Simulation summary

NbTa4Hf3C8 in No. 10, neutral Ta vacancy (V(Ta)) (site 1 of 3), 32-atom simulation cell by r2SCAN => N(E) within ~0.4 eV of EF 0.213 states/eV per atom